[harmonic transition-state theory on r2SCAN+rVV10//rev-vdW-DF2] SiH3Cl(ads) → SiH2Cl(ads) + H(ads) on NiSi(010) (Ni/Si termination, b < a < c) (remark: the same calculation in rev-vdW-DF2 missed its lab check on barriers): lg(k_fwd/s⁻¹) at 200 °C = 11.8, lg(k_fwd/s⁻¹) at 300 °C = 12.1, lg(k_fwd/s⁻¹) at 400 °C = 12.2, log10 of the backward rate constant in site⁻¹ s⁻¹ at 300 °C and unit coverages = 6.2, log10 of the reaction probability per incident gas molecule at 300 °C = 0.0
[r2SCAN meta-GGA] PtSi (Pnma), unsupported nanowire of diameter 0.46 nm with its axis along [010], made, 4 atoms per unit cell, composition Pt2Si2 (remark: the relaxation wasn't fully converged; magnetic here, unlike the bulk, perhaps spuriously; functionals differ widely on its moments; its moments gain little, and may vanish with more k-points): density of states at the Fermi level = 0.735 states/(eV atom)
[r2SCAN with HSE06 band edges] wurtzite ZnO, palladium on the zinc site (Pd_Zn), optimal growth conditions for doping, Pd at -0.08 eV and Zn at -2.18 eV on a chemical-potential scale where the pure elements are 0 (remark: the defect may not keep this charge in a larger cell; not checked against measurements): formation energy in the -2 charge state with the Fermi level at the valence band maximum = 7.87 eV
[r2SCAN+rVV10] Hf(NMe2)4 adsorbed on bare cubic TaN(100), distorted, associative (non-dissociative) adsorption at 0.65 nm⁻² (remark: the thin slab distorts; the surface is metastable, as it has a lower form): deformation energy of the surface = 0.91 eV, adsorbate preparation energy = 2.63 eV, interaction energy between the distorted adsorbate and distorted surface = -7.56 eV, non-local van der Waals contribution to the adsorption energy = -1.33 eV
[rev-vdW-DF2] HCHO adsorbed on the Ru (10-15) facet (remark: this method missed its lab check on binding energies): free energy of adsorption with harmonic vibrational contributions at 200 °C and 10 Pa = -0.58 eV, free energy of adsorption with harmonic vibrational contributions at 300 °C and 10 Pa = -0.34 eV, free energy of adsorption with harmonic vibrational contributions at 400 °C and 10 Pa = -0.09 eV
[LAK on r2SCAN geometries] amorphous 2:1:1 indium-gallium-zinc oxide, Zn atom (bonded to 4 O; 2.45 Å from the defect) at interstitial H (charge -1; as H on metal; nearest metals In at 1.7 Å, In at 2.1 Å, Zn at 2.5 Å, In at 3.2 Å and In at 3.4 Å) (remark: such values missed their lab check; a learned potential made the glass; usually not the lowest form at this charge; includes a lasting rearrangement of the glass): ⁶⁷Zn quadrupole coupling constant (C_Q) = -15.9 MHz
[HSE06 (partly with r2SCAN force constants) + T-matrix and Boltzmann transport] zinc-blende AlP, fluorine on the phosphorus site (F_P), charge q = 0, off-site relaxation of F, quasi-interstitial beside the vacant site (remark: the same calculation in r2SCAN missed its lab check): defect density required to reduce the lattice thermal conductivity by 10% at 300 K = 4.6e+18 per cm³, defect density required to reduce the lattice thermal conductivity by 50% at 300 K = 6e+19 per cm³
[r2SCAN+rVV10] gaseous tricarbonyl(nitrosyl)cobalt (Co(CO)3(NO)), O atom (bonded to C; one of 3 alike), isolated, in vacuum: bond distance R(O–C) = 1.14 angstrom